formula	symmetry	system	theory	remark	result
Nb5CN4	I4/m	neutral vacant N site (Va_N), 30-atom cell	r2SCAN	-	average DOS within approximately ±0.4 eV of the Fermi level 0.372 states/eV per atom
Sc2SeTe2	R-3m	-	PBE+D3(BJ)	-	average volume per atom 26 A^3/atom
SC16 gallium(III) arsenide(001) surface	-	3.5 Å film	r2SCAN	-	mean NN distance 2.396 Å; vertical distance between the film's topmost and bottommost nuclei 2.213 Å; shortest interatomic distance 2.396 Å
PtPdSe4(010) surface	P2_1/c	5.8 Å film	PBEsol	-	surface energy σ 0.8 J/m²
HfTaC2	R-3m	-	PBE	-	average DOS within approximately ±0.2 eV of the Fermi level 0.265 states/eV per atom; average Fermi velocity 7.776 10⁵ m/s
graphite (carbon)	P6_3/mmc	freestanding sheet, 2 layers	r2SCAN+rVV10	-	mean NN distance 1.419 Å; separation of the outermost nuclei along the surface normal 3.389 Å; average layer spacing d_avg 3.389 Å
Hf3TaNb2C6	P-3m1	-	PBE	-	a 3.220 Å; c 15.84 Å
Fe2CoNi(110) surface	P4/mmm	8.1 Å film	r2SCAN	-	highest spin moment of any atom 3.115 μ_B
Ag6InSn	P4/mmm	substitutional Ge impurity at the In site (Ge_In), 1 in 4	PBE	doubtful: it includes the strain energy of another functional's geometry	substitution energy E_sub 0.6 eV
PdAu4	C2/m	-	PBEsol	-	shortest interatomic distance 2.819 Å
Co4AgPd3	R-3m	-	MACE-MPA-0 (machine-learned potential)	-	compression modulus 163 GPa
TiNb3Al2C2	P3m1	neutral interstitial Nb (Nb_i), 32-atom cell	PBE	-	max. displacement of host atoms 1.745 Å